Q: What does r2SCAN give for CsPbIBr2 [Pmn21]?
A: The ΔH_mix relative to CsPbBr₃ (Pnma) and CsPbI₃ (Pnma) is 9.978 meV atom⁻¹.